Computed values

Within SevenNet-l3i5 (machine-learned potential), Pd3CoPtNi5 (Pm) (+3% biaxial strain in the (001) plane) (remark: doubtful: it relaxed to a cell whose proportions differ from the given one's by over 8%) is found to have a mean atomic volume of 13.0 Å^3/atom.

Within MACE-MPA-0 (machine-learned potential), orthorhombic Cd3ZnO4 (Cmmm) is found to have a ΔEf of -1.19 eV atom⁻¹.

tetragonal PbCdSeTe (P-4m2) was studied in M06-SX, where its calculated bandgap equals 1.27 eV.

TiNiPt2AlGa (Pmm2) (Pmm2 order with 100% unlike pairs) was studied in MACE-MPA-0 (machine-learned potential), where its mean atomic volume equals 14.4 Å^3/atom.

trigonal PbNi2Cl6 (P-31m) was studied in TASK, where its harmonic average of the effective mass of holes over crystal directions equals 1.784 m_e and its maximum site-projected spin moment equals 1.654 μB.

Within r2SCAN-L, trigonal Sn4S4SeTe3 (P3m1) (+1% equibiaxial strain in (0001)) is found to have a density of states N(E) averaged over approximately EF ± 0.4 eV of 0.239 states/eV per atom.

rhombohedral Hf3Zr2C4N (R3m) was studied in r2SCAN, where its density of states N(E) averaged over approximately EF ± 0.2 eV equals 0.146 states/eV per atom.

ScInSe2 (P-3m1) (on the lattice of ScInTe2) was studied in r2SCAN, where its C33 equals 43.55 GPa, its C44 equals 4.94 GPa, its Hill-averaged Poisson ratio equals 0.241, its longitudinal sound speed in the polycrystalline material equals 2.820 km s⁻¹, its transverse acoustic velocity vT in polycrystalline form equals 1.648 km s⁻¹ and its ΘD (elastic) equals 172.2 K.

Within PBEsol, tetragonal LaSe2 (P4/nmm) is found to have a mean atomic volume of 24.8 Å^3/atom.

cubic NbNi2 (Fd-3m) was studied in PBEsol, where its mean atomic volume equals 12.5 Å^3/atom.

Within vdW-DF2, tetragonal RuFe3Zn4 (P4/mmm) is found to have a ΔEf of 0.13 eV atom⁻¹.

Within LAK, tetragonal Cs2KCrBrCl5 (I4mm) is found to have a magnetic moment of 0.30 μ_B/atom.

Within PBEsol, rhombohedral LaCuF6 (R-3m) is found to have a ΔEf of -2.71 eV atom⁻¹.

Within LDA, rhombohedral InGaMgO4 (R3m) is found to have a mean atomic volume of 11.5 Å^3/atom.

Within PBEsol, orthorhombic Mn2Ru2PdPt5Ni6 (Fmm2) is found to have a mean atomic volume of 12.9 Å^3/atom.

Within r2SCAN, YTi2N3 (I4/mmm) (on the lattice of YZr2N3) is found to have a density of states N(E) averaged over approximately EF ± 0.2 eV of 0.446 states/eV per atom.